DFT results

Within r²SCAN, SrAgGe (space group Imm2) is found to have a permittivity at 633 nm (ε1) of 17 and a permittivity at 633 nm (ε2) of 17.